Simulation summary

According to DFT (r2SCAN), monoclinic Hf7As4 (C2/m, monoclinic) has a net spin moment of 0.05 μB per atom.